Calculated properties

At the transition-state theory on optB88-vdW//r2SCAN+rVV10 (no better than guessing on published processes) level, the initial uptake of Mo(CO)6 after the inhibitor 1,3-dimethylimidazol-2-ylidene (100 Pa; a full layer wherever it stays) on bare W(110) surface versus an amorphous Si$_3$N$_4$ surface with 4.3 NH$_2$ per nm² and 4.3 NH per nm² (precursor partial pressure 10 Pa) (remark: r2SCAN+rVV10 missed its lab check on sticking probabilities; first steps on ideal surfaces, not a film's selectivity; one patch of a glass that a learned potential made; the slab has a lower form; this approach missed its lab check on selectivity; uptake on W(110) is rough) shows a log10 of the uptake rate on W(110) over that on Si3N4 (150 °C) of 10.3, a log10 of the uptake rate on W(110) over that on Si3N4 (250 °C) of 8.6 and a log10 of the uptake rate on W(110) over that on Si3N4 (350 °C) of 7.3.